DFT results

With HSE06 on r2SCAN+rVV10 geometries, we obtain for a T-phase (P42/nmc) HfO$_{2}$ (001) film with 2 layers of metal ions and vacuum on both sides (indexed on a 3.6 × 3.6 × 5.2 Å cell, with 2 H2O taken up on each face per 25 Å² cell) (remark: the same calculation in r2SCAN+rVV10 missed its lab check; it may have no barrier to the lower form; the bare film was held to its symmetry; only metastable) an E$_{ads}$ per H$_{2}$O on the clean slab (negative if exothermic) of -0.853 eV. With r2SCAN on r2SCAN+rVV10 geometries, we obtain for an isolated slab with 8 metal-atom layers built from bulk ferroelectric Pca21 Hf$_{0.5}$Zr$_{0.5}$O$_{2}$ in the (011) orientation (polar axis c, Hf and Zr in alternate planes, with 1 × (O replaced by 2 F) on each face per 37 Å² cell, faces named by its polarization as cut) (remark: not checked against measurements; the film left that phase as it relaxed, and what it became depends on the search; the bare film is only metastable) a formation energy of the F-substituted slab from the clean slab and HF with loss of H$_{2}$O, per O replaced by 2 F (negative if favourable) of -3.108 eV.